DFT results

With rev-vdW-DF2, we obtain for CH3C(C)CH2 adsorbed on Al/Co-terminated CoAl(110) (remark: this method missed its lab check) a formation energy referenced to gas-phase CH4 and H2 of 3.38 eV.